First-principles data

formula & system & method & remark & electrostatic potential difference (top vacuum minus bottom vacuum) [V] \\
\hline
monolayer GaSe-type AlSe on a polar monolayer of CuInP2Se6 & √3×√3 on 1×1 cells, rotated by 30°, the polar layer strained to fit, the polar layer's dipole away from GaSe-type AlSe, which lies on its side without the Cu & optB86b-vdW & not checked against measurements & -0.257 \\
AgAlP2S6 monolayer with the CuInP2S6 prototype structure & dipole-up state, relaxation started from a polar geometry & HSE06 on r2SCAN+rVV10 geometries & not checked against measurements; it has no polar well & 0.002 \\
ZrS2 monolayer on a polar CuGaP2Se6 monolayer & √3×√3 supercell stacked on 1×1 with a 30° rotation, lattice mismatch taken up by the polar layer, whose dipole points away from the ZrS2 on its side without Cu & optB86b-vdW & not checked against measurements & -0.457 \\